Calculated properties

reaction Zn(hfac)* → Zn* + hfac* on Ir(111), hfac: hexafluoroacetylacetonate; harmonic transition-state theory on RPBE//rev-vdW-DF2; log10 of the forward rate constant in s⁻¹ (200 °C): 4.5; log10 of the forward rate constant in s⁻¹ (300 °C): 5.8; log10 of the forward rate constant in s⁻¹ (400 °C): 6.7; log10 of the backward rate constant in s⁻¹ (300 °C, per site at unit coverages): 11.5
dissociation step *Ru(C$_{2}$H$_{5}$)(CO) → *Ru(CO) + *C$_{2}$H$_{5}$ on the (0001) facet of Ru; harmonic transition-state theory on r²SCAN+rVV10//rev-vdW-DF2 (remark: the same calculation in rev-vdW-DF2 missed its lab check on barriers); log10 of the forward rate constant in s⁻¹ (200 °C): 7.0; log10 of the forward rate constant in s⁻¹ (300 °C): 8.0; log10 of the forward rate constant in s⁻¹ (400 °C): 8.8; log10 of the backward rate constant in s⁻¹ (300 °C, per site at unit coverages): 9.9
reaction Rh(EtCp)(chd)* + O* → Rh(cyclo[CH2CHCHCHCHCH])(EtCp)* + OH* on Rh(111), chd: 1,3-cyclohexadiene; harmonic transition-state theory on optB88-vdW//rev-vdW-DF2 (remark: the same calculation in rev-vdW-DF2 missed its lab check on barriers); log10 of the forward rate constant in s⁻¹ (200 °C, per site at unit coverages): 2.0; log10 of the forward rate constant in s⁻¹ (300 °C, per site at unit coverages): 3.9; log10 of the forward rate constant in s⁻¹ (400 °C, per site at unit coverages): 5.3; log10 of the backward rate constant in s⁻¹ (300 °C, per site at unit coverages): -12.4
cyclo[C(CH$_{3}$)CH$_{2}$CH$_{2}$CH$_{2}$CH]* → cyclo[C(CH$_{3}$)CH$_{2}$CH$_{2}$CHCH]* + H* on Pt(111); harmonic transition-state theory on optB88-vdW//rev-vdW-DF2 (remark: the same calculation in rev-vdW-DF2 missed its lab check on barriers); log10 of the forward rate constant in s⁻¹ (200 °C): 5.9; log10 of the forward rate constant in s⁻¹ (300 °C): 7.1; log10 of the forward rate constant in s⁻¹ (400 °C): 8.1; log10 of the backward rate constant in s⁻¹ (300 °C, per site at unit coverages): 4.7; log10 of the reaction probability per collision from the gas (300 °C): 0.0
the reaction Al(CH3O)(CH3)2* → Al(CH3)2* + CH3O* on Al-terminated Al3Ta(110); harmonic transition-state theory on rev-vdW-DF2 (remark: this method missed its lab check on barriers); log10 of the forward rate constant in s⁻¹ (200 °C): 4.5; log10 of the forward rate constant in s⁻¹ (300 °C): 5.9; log10 of the forward rate constant in s⁻¹ (400 °C): 6.9; log10 of the backward rate constant in s⁻¹ (300 °C, per site at unit coverages): 10.1; log10 of the reaction probability per collision from the gas (300 °C): 0.0
the reaction SiH3* → SiH2* + H* on Si-terminated tetragonal MoSi2(112); harmonic transition-state theory on r²SCAN+rVV10//rev-vdW-DF2 (remark: the same calculation in rev-vdW-DF2 missed its lab check on barriers; the saddle has no imaginary mode on a rigid slab); log10 of the forward rate constant in s⁻¹ (200 °C): 9.2; log10 of the forward rate constant in s⁻¹ (300 °C): 9.6; log10 of the forward rate constant in s⁻¹ (400 °C): 9.9; log10 of the backward rate constant in s⁻¹ (300 °C, per site at unit coverages): 6.3
the reaction Al(C2H5)3I* → Al(C2H5)2I* + C2H5* on Al/Sc-terminated Al3Sc(111); harmonic transition-state theory on optB88-vdW//rev-vdW-DF2 (remark: the same calculation in rev-vdW-DF2 missed its lab check on barriers; no saddle, as the path falls straight to the products); log10 of the forward rate constant in s⁻¹ (200 °C): 6.4; log10 of the forward rate constant in s⁻¹ (300 °C): 7.3; log10 of the forward rate constant in s⁻¹ (400 °C): 7.9
H*-assisted removal of one ligand from Co(acac)2* as Hacac* to leave Co(acac)* on Co(0001), Hacac: acetylacetone (enol), acac: acetylacetonate; harmonic transition-state theory on r²SCAN+rVV10//rev-vdW-DF2 (remark: the same calculation in rev-vdW-DF2 missed its lab check on barriers; its magnetic state may differ from rev-vdW-DF2's; only an estimate, as no saddle converged); log10 of the forward rate constant in s⁻¹ (200 °C, per site at unit coverages): -2.3; log10 of the forward rate constant in s⁻¹ (300 °C, per site at unit coverages): 0.8; log10 of the forward rate constant in s⁻¹ (400 °C, per site at unit coverages): 2.9; log10 of the backward rate constant in s⁻¹ (300 °C, per site at unit coverages): 8.4
SiHOCH(CH$_{3}$)$_{2}$* → CH$_{3}$CH(CH$_{3}$)O* + SiH* on the Si-terminated C49-TiSi$_{2}$(021) surface (a < c < b); harmonic transition-state theory on RPBE//rev-vdW-DF2 (remark: the surface itself rearranges); log10 of the forward rate constant in s⁻¹ (200 °C): 13.0; log10 of the forward rate constant in s⁻¹ (300 °C): 13.1; log10 of the forward rate constant in s⁻¹ (400 °C): 13.1
bond-breaking step that turns adsorbed CH$_{2}$NH$_{2}$ into adsorbed CH$_{2}$NH plus hydrogen adatom on Co/Si-terminated CoSi$_{2}$(110); harmonic transition-state theory on r²SCAN+rVV10//rev-vdW-DF2 (remark: the same calculation in rev-vdW-DF2 missed its lab check on barriers); log10 of the forward rate constant in s⁻¹ (200 °C): 6.0; log10 of the forward rate constant in s⁻¹ (300 °C): 7.3; log10 of the forward rate constant in s⁻¹ (400 °C): 8.2; log10 of the backward rate constant in s⁻¹ (300 °C, per site at unit coverages): 5.2
reaction W(cyclo[CCHCHCHCH])(Cp)* → W(Cp)* + cyclo[CCHCHCHCH]* on W(110); harmonic transition-state theory on rev-vdW-DF2 (remark: this method missed its lab check on barriers); log10 of the forward rate constant in s⁻¹ (200 °C): 3.0; log10 of the forward rate constant in s⁻¹ (300 °C): 4.7; log10 of the forward rate constant in s⁻¹ (400 °C): 6.0; log10 of the backward rate constant in s⁻¹ (300 °C, per site at unit coverages): 9.6
Mo(CO)₄* → Mo(CO)₃* + CO* on Mo(110); harmonic transition-state theory on RPBE//rev-vdW-DF2; log10 of the forward rate constant in s⁻¹ (200 °C): 11.8; log10 of the forward rate constant in s⁻¹ (300 °C): 12.1; log10 of the forward rate constant in s⁻¹ (400 °C): 12.3; log10 of the backward rate constant in s⁻¹ (300 °C, per site at unit coverages): 7.3
RhAl(110), Al/Rh-terminated: CH* → C* + H*; harmonic transition-state theory on r²SCAN+rVV10//rev-vdW-DF2 (remark: the same calculation in rev-vdW-DF2 missed its lab check on barriers); log10 of the forward rate constant in s⁻¹ (200 °C): -1.4; log10 of the forward rate constant in s⁻¹ (300 °C): 1.1; log10 of the forward rate constant in s⁻¹ (400 °C): 3.0; log10 of the backward rate constant in s⁻¹ (300 °C, per site at unit coverages): 5.3
the reaction SiHI* → SiH* + I* on Ni/Si-terminated NiSi(111); harmonic transition-state theory on RPBE//rev-vdW-DF2; log10 of the forward rate constant in s⁻¹ (200 °C): 8.0; log10 of the forward rate constant in s⁻¹ (300 °C): 8.9; log10 of the forward rate constant in s⁻¹ (400 °C): 9.5; log10 of the backward rate constant in s⁻¹ (300 °C, per site at unit coverages): 1.1
conversion of Al(CH$_{3}$CH(CH$_{2}$)CH$_{3}$)3* and CoCl$_{2}$* into Al(CH$_{3}$CH(CH$_{2}$)CH$_{3}$)3Cl* and CoCl* on aluminum/cobalt-terminated CoAl(110); harmonic transition-state theory on optB88-vdW//rev-vdW-DF2 (remark: the same calculation in rev-vdW-DF2 missed its lab check on barriers; the program warned about an electronic state; only an estimate, as no saddle converged); log10 of the forward rate constant in s⁻¹ (200 °C, per site at unit coverages): 12.3; log10 of the forward rate constant in s⁻¹ (300 °C, per site at unit coverages): 12.3; log10 of the forward rate constant in s⁻¹ (400 °C, per site at unit coverages): 12.2; log10 of the backward rate constant in s⁻¹ (300 °C, per site at unit coverages): 10.0
decomposition of surface-bound SiHCl to SiCl* and H* on Ru/Si-terminated CsCl-type RuSi (110); harmonic transition-state theory on r²SCAN+rVV10//rev-vdW-DF2 (remark: the same calculation in rev-vdW-DF2 missed its lab check on barriers); log10 of the forward rate constant in s⁻¹ (200 °C): 10.4; log10 of the forward rate constant in s⁻¹ (300 °C): 10.9; log10 of the forward rate constant in s⁻¹ (400 °C): 11.3; log10 of the backward rate constant in s⁻¹ (300 °C, per site at unit coverages): 10.0
I atom transfer from adsorbed SiH$_{2}$I to the Si-terminated NbSi$_{2}$(10$\bar{1}$2) surface, leaving SiH$_{2}$*; harmonic transition-state theory on rev-vdW-DF2 (remark: this method missed its lab check on barriers; a bond is so stretched that an adsorbate may be little more than its pieces; the saddle has no imaginary mode on a rigid slab); log10 of the forward rate constant in s⁻¹ (200 °C): 12.2; log10 of the forward rate constant in s⁻¹ (300 °C): 12.2; log10 of the forward rate constant in s⁻¹ (400 °C): 12.2
conversion of adsorbed Ti(NH)I$_{2}$ and adsorbed hydrogen into adsorbed Ti(NH)I and adsorbed HI on N/Ti-terminated TiN(100); harmonic transition-state theory on rev-vdW-DF2 (remark: this method missed its lab check on barriers; only an estimate, as no saddle converged); log10 of the forward rate constant in s⁻¹ (200 °C, per site at unit coverages): -8.1; log10 of the forward rate constant in s⁻¹ (300 °C, per site at unit coverages): -4.3; log10 of the forward rate constant in s⁻¹ (400 °C, per site at unit coverages): -1.7; log10 of the backward rate constant in s⁻¹ (300 °C, per site at unit coverages): 12.9
reaction Al(C2H5)2(Cp)* → Al(C2H5)(Cp)* + C2H5* on Al/Ir-terminated IrAl(110); harmonic transition-state theory on optB88-vdW//rev-vdW-DF2 (remark: the same calculation in rev-vdW-DF2 missed its lab check on barriers); log10 of the forward rate constant in s⁻¹ (200 °C): 8.2; log10 of the forward rate constant in s⁻¹ (300 °C): 9.2; log10 of the forward rate constant in s⁻¹ (400 °C): 9.8; log10 of the backward rate constant in s⁻¹ (300 °C, per site at unit coverages): 5.2; log10 of the reaction probability per collision from the gas (300 °C): 0.0
decomposition of adsorbed Mo(HCl)NCl4 to adsorbed MoNCl4 and HCl over the Mo/N-terminated (001) surface of β-Mo2N; harmonic transition-state theory on r²SCAN+rVV10//rev-vdW-DF2 (remark: the same calculation in rev-vdW-DF2 missed its lab check on barriers; only an estimate, as no saddle converged); log10 of the forward rate constant in s⁻¹ (200 °C): 9.6; log10 of the forward rate constant in s⁻¹ (300 °C): 10.2; log10 of the forward rate constant in s⁻¹ (400 °C): 10.7; log10 of the backward rate constant in s⁻¹ (300 °C, per site at unit coverages): 6.7
the reaction NiCl* → Ni* + Cl* on Al/Ni-terminated NiAl(110) precovered with 7.5 Al(CH3) per nm², 0.94 nm² cell; harmonic transition-state theory on RPBE//rev-vdW-DF2 (remark: the layer rearranges into a higher form than its reference, and a lower one may exist; an adsorbed state may be short-lived; the barrier may be too high, as the path starts above the reactants' lowest state; may be too fast, as any rise to the separated fragments isn't counted; a reactant or product has no intact minimum); log10 of the forward rate constant in s⁻¹ (200 °C): 6.9; log10 of the forward rate constant in s⁻¹ (300 °C): 7.9; log10 of the forward rate constant in s⁻¹ (400 °C): 8.6
the reaction Al(dmap)I* → Al(dmap)* + I* on Al-terminated θ-CuAl2(001), dmap: 1-dimethylamino-2-propoxide; harmonic transition-state theory on RPBE//rev-vdW-DF2; log10 of the forward rate constant in s⁻¹ (200 °C): 8.7; log10 of the forward rate constant in s⁻¹ (300 °C): 9.4; log10 of the forward rate constant in s⁻¹ (400 °C): 9.8
acac* → CH$_{3}$C(O)CHC(CH$_{2}$)O* + H* on Co/Si-terminated CoSi(100), acac: acetylacetonate; harmonic transition-state theory on RPBE//rev-vdW-DF2; log10 of the forward rate constant in s⁻¹ (200 °C): 6.3; log10 of the forward rate constant in s⁻¹ (300 °C): 7.4; log10 of the forward rate constant in s⁻¹ (400 °C): 8.2; log10 of the backward rate constant in s⁻¹ (300 °C, per site at unit coverages): 8.2
the reaction cyclo[CCCHCHCHCH]* → cyclo[CCCCHCHCH]* + H* on Al-terminated Al3Ti(110); harmonic transition-state theory on r²SCAN+rVV10//rev-vdW-DF2 (remark: the same calculation in rev-vdW-DF2 missed its lab check on barriers); log10 of the forward rate constant in s⁻¹ (200 °C): -2.8; log10 of the forward rate constant in s⁻¹ (300 °C): 0.0; log10 of the forward rate constant in s⁻¹ (400 °C): 1.9; log10 of the backward rate constant in s⁻¹ (300 °C, per site at unit coverages): 3.1